Computed values

- TiN (100), bare, reaction Mo(cht)(CO)3 → Mo(cht)(CO)2* + CO* (and then CO leaves to the gas; Mo(cht)(CO)3 = tricarbonyl(cycloheptatriene)molybdenum) at a full inhibitor layer of bis(dimethylamino)dimethylsilane (bound by SiMe2(NMe2)2 → SiC4H12N* + C2H6N*; 1.1 per nm²), less one molecule per cell,, surface cell area 1.78 nm², p = 10 Pa: transition-state theory on rev-vdW-DF2//r2SCAN+rVV10 (remark: not checked against measurements; a spectator ligand has slipped on or left its metal; with estimated vibrations) Arrhenius activation energy of the reaction from the adsorbed state (250 °C) 0.48 eV, log10 of the rate constant of the reaction from the adsorbed state in s⁻¹ (250 °C) 8.5, log10 of the reverse rate constant in s⁻¹ (250 °C) 5.7, log10 of the reaction probability per collision (250 °C) 0.0